[vdW-DF-C09] rhombohedral CdSnSeTe (R3m), nanosheet, 4-layer (remark: doubtful): electron work function = 4.57 eV